Computed values

- Sn3GeS4Se4, sheet: optPBE-vdW ionization potential 6.2 eV
- BaCa2Au2 (Cmc21, No. 36), neutral calcium-site vacancy (VCa) (4-fold site), 30-atom cell: HSE density of states within about 0.4 eV of the Fermi level 0.599 states/eV per atom
- BaLaCuS3 (P21/m), (010) surface, 6.1 Å film: HSE computed smallest direct gap 1.964 eV
- Cu2Ag3 (C2/m, No. 12): vdW-DF-C09 (remark: doubtful: the k-mesh, or the interpolation on it, may be too coarse) density of states within about 0.4 eV of the Fermi level 0.279 states/eV per atom
- Al3P2As (Pm, No. 6), neutral arsenic-site vacancy (VAs) (site 1 of 2), 48-atom cell, from the pure elements: GGA-PBEsol formation energy 3.8 eV
- CaCrMoO6 (Cm, No. 8): r2SCAN+SOC magnetic moment 0.2 μB/atom
- Rh2MnSe6 (P-1, No. 2): HSE largest spin moment on one atom 3.504 μB
- Ti2AlN(10-10) slab (P63/mmc, No. 194), 12.8 Å film: r²SCAN surface energy 2.8 J/m2
- Sr2In2O5 (C2/m), (100) surface, 14.4 Å film: r2SCAN+rVV10 electron affinity 2.3 eV
- Sc3InN4 (Cmmm), Y substituting for Sc (site 3 of 3), 1 in 12: r²SCAN substitution energy 0.7 eV
- cubic copper(I) nitride: r²SCAN lattice constant a 3.794 Å, density 6.220 g/cm³, mean distance to the nearest neighbour 1.897 Å, mean distance from Cu to its 2 nearest neighbours 1.897 Å [expt.: a = 3.807 Å (ReO3 type), density 5.84 g/cm³ (298 K)]
- ordered Sr0.5Ca2.5Zn2(110) slab (P4/mmm, No. 123), 10.4 Å film: r²SCAN work function 2.9 eV
- CdO (cadmium(II) oxide) (Fm-3m, No. 225), neutral interstitial lithium atom (Li_{i}), 32-atom cell, O-rich: MACE-MPA-0 (machine-learned potential) formation energy -0.3 eV
- chalcopyrite CdSiAs2 (I-42d), Ir substituting for Cd, 1 in 10: r²SCAN lattice constant a 5.902 Å, lattice constant c 10.86 Å, mean distance from the doped site to its 4 nearest neighbours 2.404 Å, change in volume per atom -1.300 %
- orthorhombic copper germanate, platinum replacing copper (PtCu), 1 in 6: r2SCAN+rVV10 (remark: not the ground state) net spin moment of the cell 5 μB, largest spin moment on one atom 0.719 μB
- Zn3Sb2 (trizinc diantimonide) (P-1, No. 2), (100) surface plane, 8.4 Å film: GGA-PBEsol mean distance to the nearest neighbour 2.584 Å, distance between the film's outermost nuclei 7.343 Å, shortest distance between two atoms 2.486 Å